Computed values

Within PET-OMat-S (machine-learned potential), MnFe3B2 (space group Fmm2, #42) is found to have a heat of formation of -0.31 eV atom⁻¹.
Within AM05, Ti2N2S (space group Cmc21, #36) is found to have a heat of formation of -1.39 eV atom⁻¹.
WTe2 (space group Pmn21) was studied in PET-OMAD-S (machine-learned potential) (remark: doubtful: it includes the strain energy of another functional's geometry), where its heat of formation equals -0.07 eV atom⁻¹. As measured, WTe2 (Pmn21) has a formation enthalpy of -38 kJ/mol, or -0.131 eV/atom (single crystal, 298.15 K, fluorine combustion calorimetry).
CaNi2As2 (space group I4/mmm) was studied in PW91 (remark: doubtful: it includes the strain energy of another functional's geometry), where its heat of formation equals -0.69 eV atom⁻¹.
HfSnS4 (space group P-421m, #113) was studied in SevenNet-l3i5 (machine-learned potential), where its heat of formation equals -0.85 eV atom⁻¹.
Within AM05, ordered Sn0.3Ge0.7 (space group Cm, #8) (remark: doubtful: it includes the strain energy of another functional's geometry) is found to have a heat of formation of 0.06 eV atom⁻¹.
Within GGA-PBEsol, LaSbO4 (space group Pbcn, #60) is found to have a heat of formation of -2.41 eV atom⁻¹.
In2Ga2Te3Se (space group Fmm2) was studied in PET-OMAD-S (machine-learned potential), where its heat of formation equals -0.31 eV atom⁻¹.
An atomically thin sheet of ordered PtS0.5Te0.5 (space group R3m, #160) (1 layer) was studied in LDA, where its heat of formation equals -0.16 eV atom⁻¹.
CoIr3 (space group Pm-3m) was studied in PET-OMat-S (machine-learned potential), where its heat of formation equals 0.04 eV atom⁻¹.
ordered Mg0.5Zn0.5O (space group Pmc21, #26) was studied in r2SCAN+D3(BJ) (remark: doubtful: it includes the strain energy of another functional's geometry), where its heat of formation equals -2.26 eV atom⁻¹.
Within PBE+D3(BJ), wurtzite GaP (space group P63mc, #186) (remark: doubtful: it includes the strain energy of another functional's geometry) is found to have a heat of formation of -0.39 eV atom⁻¹. Measurements on GaP (cubic, F-43m) find a formation enthalpy of -102 kJ/mol.
Within PBE+D3(BJ), MgCd3Zn2O6 (space group P3m1, #156) (remark: doubtful: it includes the strain energy of another functional's geometry) is found to have a heat of formation of -1.42 eV atom⁻¹.
ordered Sn0.5Ge0.5O2 (space group P21/c, #14) was studied in LDA (remark: doubtful: it includes the strain energy of another functional's geometry), where its heat of formation equals -1.95 eV atom⁻¹.
Ti2N2O (space group Cmc21, #36) was studied in revPBE (remark: doubtful: it includes the strain energy of another functional's geometry), where its heat of formation equals -1.75 eV atom⁻¹.
Within revPBE, TiWO5 (space group Pmn21, #31) (remark: doubtful: it includes the strain energy of another functional's geometry) is found to have a heat of formation of -2.34 eV atom⁻¹.
YSc7N8 (space group R-3m, #166) was studied in GGA-PBE, where its heat of formation equals -1.87 eV atom⁻¹.
Within r2SCAN+rVV10, SnPtSe4 (space group C2/m) is found to have a heat of formation of -0.46 eV atom⁻¹.
Within LDA, NbW2Si6 (space group C2/m, #12) (remark: doubtful: it includes the strain energy of another functional's geometry) is found to have a heat of formation of -0.47 eV atom⁻¹.
Within GGA-PBEsol, AlTaO4 (space group C2/m, #12) is found to have a heat of formation of -3.00 eV atom⁻¹.
ordered Zn0.5Cd0.5Sn2O3 (space group Cm, #8) was studied in GGA-PBEsol (remark: doubtful: it includes the strain energy of another functional's geometry), where its heat of formation equals -1.23 eV atom⁻¹.
Within AM05, NiBiP (space group Pca21, #29) (remark: doubtful: it includes the strain energy of another functional's geometry) is found to have a heat of formation of -0.14 eV atom⁻¹.
Within PET-OMat-S+D3(BJ) (machine-learned potential), PTeAsSe2 (space group Cm, #8) is found to have a heat of formation of -0.02 eV atom⁻¹.
Within GGA-PBE, Cd2P3I (space group C2/c) (remark: doubtful: it includes the strain energy of another functional's geometry) is found to have a heat of formation of -0.28 eV atom⁻¹.